First-principles data

compound; symmetry; system; method; remark; surface energy [J m⁻²]
LaAuAl3; I4mm; (100) surface; DFT (PBE); -; 1.19
CaPb3; #221; (1 0 0) surface plane; r2SCAN+rVV10; -; 0.64
Ba2PdPt2; #64; (0 2 1) surface plane; r2SCAN meta-GGA; -; 0.73
Br2F6Na3Ta; #147; (11-22) surface plane; r2SCAN+rVV10; perhaps lowered by a distortion; 0.29